Simulation summary

hexagonal TaCrAlC (P-6m2); r²SCAN; magnetic moment 0.47 μB/atom
orthorhombic In$_{5}$AlAs$_{3}$Sb$_{3}$ (Amm2), S$_\text{As}$ (next to 6 In), 1 out of 12; GGA-PBEsol; lattice constant a 17.45 Å; lattice constant b 5.704 Å; lattice constant c 5.895 Å; mean distance from the doped site to its 6 nearest neighbours 2.869 Å; change in volume per atom 0.000 %